| Formula | Space group | Case | Method | Remark | Calculated band gap [eV] |
|---|---|---|---|---|---|
| orthorhombic HfNiSi<sub>3</sub> (010) surface | #65 | 10.1 Å thick | HISS | - | 0.0 |
| LaTeSe2O(100) surface | P4/nmm | d_slab = 6.2 Å | PBEsol | - | 0.0 |
| Ba2ZnAsBi | P21/m | - | LDA | - | 0.2 |
| trigonal Li<sub>2</sub>TeCl<sub>6</sub> | #162 | two-dimensional (2D) nanosheet, 2 layers thick | r²SCAN+D3(BJ)-ATM | - | 3.1 |
| monoclinic Y<sub>4</sub>N<sub>2</sub>Te<sub>3</sub> (010) surface | #12 | 6.1 Å thick | PBEsol | - | 0.5 |
| B19 TiAu | Pmma | - | HISS | - | 0.0 |
| rhombohedral Pb<sub>3</sub>Sn<sub>2</sub>S<sub>2</sub>Se<sub>3</sub> (11-20) surface | #160 | 4.2 Å thick | r²SCAN | - | 1.6 |
| monoclinic W<sub>2</sub>STe<sub>3</sub> | #6 | two-dimensional (2D) nanosheet, layer number N = 1 | rev-vdW-DF2 | doubtful: the gap is so narrow that the bands may be crossed or inverted | 0.1 |